Task: estimate the LDA result for Sr2ZnWO6 (space group P21/c) (-1% biaxial strain in the (001) plane).
Answer: strain energy 1.757 meV atom⁻¹ and mean in-plane stress (negative in compression) -2.057 GPa